DFT results

## 2×1-reconstructed Si(100) slab with both atoms of every dimer singly H-terminated, Cl atom (bonded to Mo; Cl-Mo 2.27 Å) of intact adsorbed MoOCl4, adsorbate coverage of 0.85 per nm²
HSE06 ΔSCF on r2SCAN+rVV10 geometries results
remark: its lab check passed, but had no case like this; partly dissociated, with a bond stretched by over 18%; at best metastable, as a reacted form is lower; a bond of the surface opens
Cl 2p3/2 core ionization energy (relative to the vacuum level of the surface with no adsorbate, calibrated using one experimental peak): 203.04 eV

## amorphous Al2O3 with a surface fluorine density of 7.2 nm⁻², Cl atom (bonded to Cl) of intact adsorbed Cl2, adsorbate coverage of 0.90 per nm²
PBEsol ΔSCF on r2SCAN+rVV10 geometries results
remark: its lab check passed, but had no case like this; one small patch, and a learned potential made the glass; the surface is metastable, as it has a lower form; less sure, as electrons probably drifted into a level that the hole pulls down
Cl 2p3/2 core ionization energy (relative to the vacuum level of the surface with no adsorbate, calibrated using one experimental peak): 207.11 eV

## adsorbate-free β-Si3N4(0001), Cl atom (bonded to Ta, and to Si of the surface; Cl-Ta 2.85 Å, Cl-surface Si 2.08 Å) of intact adsorbed TaCl5, adsorbate coverage of 0.67 per nm²
r2SCAN ΔSCF on r2SCAN+rVV10 geometries results
remark: its lab check passed, but had no case like this; the surface is metastable, as it has a lower form; partly dissociated, with a bond stretched by over 18%
Cl 2p3/2 core ionization energy (relative to the vacuum level of the surface with no adsorbate, calibrated using one experimental peak): 205.87 eV